Computed values

LaHfCu2 (P4/mmm), on the lattice of LaHfRh2; HISS; calculated bandgap 0.00 eV